Computed values

We ran PET-MAD-S 1.6 (machine-learned potential) on CuAu-ordered GaAs0.5P0.5 (space group P-4m2, tetragonal) and found that its alloy formation enthalpy from the F-43m parent compounds GaP and GaAs is 9.967 meV per atom.
We ran SCAN on Ga4AsP3 (space group P-43m) (remark: doubtful: the cell isn't fully relaxed) and found that its alloy formation enthalpy from the F-43m parent compounds GaP and GaAs is 6.283 meV per atom.